[LDA] antimonselite (antimony(III) selenide), substitutional I on the Se site (ISe) (3-fold site), 1/24 substitution: calculated largest spacing between adjacent energy levels near the Fermi level = 0.527 eV, calculated energy gap between occupied and unoccupied states = 0.000 eV [observed: undoped Sb2Se3 (Pnma): band gap 1.15 eV]
[r2SCAN] Ta2K4Sb2O11N (P4mm), middle dopant–dopant configuration (remark: doubtful: it includes the strain energy of another functional's geometry): E_int of the pair (< 0 for attraction) = -0.679 eV
[r2SCAN] VTa2TiO8 (P2/m): DOS near EF (about ±0.4 eV) = 0.352 states/eV per atom, spin polarisation in the vicinity of the Fermi level = 69.99 %, maximum site-projected spin moment = 1.990 Bohr magnetons
[PBEsol] Nb4S4Te3Se, atomically thin sheet (remark: doubtful): workfunction = 5.44 eV